[DFT-r2SCAN] CaPd2GeSi [P4/nmm, tetragonal], neutral Si vacancy defect, supercell of 40 atoms: average outward displacement of the defect's nearest neighbors = 0.161 Å, largest displacement magnitude among host-lattice atoms = 0.579 Å